Simulation summary

When the (131) face of monoclinic hafnium zirconium carbide Hf2ZrC2 (C2/m) is calculated with r²SCAN, the surface energy γ is 2.0 J m⁻².
When trigonal Ca7Pd8GeTe8O48 (P3) is calculated with r²SCAN, the elastic shear modulus is 54 GPa and the elastic modulus (E) is 139 GPa.
We ran r2SCAN+rVV10 on the (112) face of tetragonal lanthanum rhenium palladium antimonide La16RePd15Sb32 (I-42m) and found that its surface energy γ is 0.9 J m⁻².
When orthorhombic WAlB (tungsten aluminum boride) (Cmcm) is calculated with r²SCAN, the heat of formation is -0.3 eV/atom.
We ran r²SCAN on dilute-limit Bi incorporation in monoclinic scandium zirconium nitride ScZr5N4 (C2/m) and found that its ΔH_sol(Bi on Zr site) is 2.63 eV, its Zr-site substitutional solution enthalpy of Bi at solute saturation is 3.49 eV and its ΔV per Bi-for-Zr substitution is 6.3 Å³.
When a neutral V_Zn center in orthorhombic calcium zinc tin sulfide CaZnSnS4 (Fdd2) (Zn-rich) is calculated with r²SCAN, the formation energy is 3.6 eV.
When Zr2MoPd (P4/mmm) is calculated with r²SCAN, the elastic shear modulus is 46 GPa and the elastic modulus (E) is 125 GPa.
When triclinic Sn2Ge2O7 (P-1) is calculated with r²SCAN, the elastic shear modulus is 41 GPa and the elastic modulus (E) is 106 GPa.
We ran r²SCAN on interstitial F in rock-salt InP (Fm-3m) and found that its relaxation volume Ω_rel of an interstitial fluorine atom is 43.5 Å³ and its change in total cell magnetisation on addition of one fluorine atom is 0.00 μ_B.
We ran r²SCAN on monoclinic intermetallic Pt5Ag6 (C2/m) and found that its density is 15.08 g cm⁻³, its formation energy with respect to competing phases is 41 meV per atom, its cohesive energy per atom is 4.18 eV/atom and its DOS at EF is 0.53 per eV per atom.
We ran HSE06 on monoclinic mercury cadmium rhodium oxide Hg8Cd7RhO16 (C2/m) and found that its heat of formation is -0.7 eV/atom.
We ran GGA-PBEsol on hexagonal titanium aluminum boride Ti3AlB4 (P-6m2) and found that its theoretical band-gap energy is 0.0 eV.
We ran r²SCAN on monoclinic RuPS (P2_1/c) and found that its mean atomic volume is 15 A^3/atom.
When a Cd_i center in hexagonal WSe2 (tungsten diselenide) (P6_3/mmc) is calculated with the study of a defect (r2SCAN+rVV10, against HSE06's band edges), the defect formation energy (DFE) with EF at the center of the band gap, under defect-favoring growth conditions is 3.29 eV and the interstitial formation energy at mid-gap (elemental reference) is 2.76 eV.
When rhombohedral BaBi3Fe3TiO12 (R3) is calculated with r²SCAN, the heat of formation is -1.9 eV/atom.
We ran HSE06 on PrZr6Sb7O24 (P1) (remark: 4f levels left out) and found that its theoretical band-gap energy is 3.8 eV.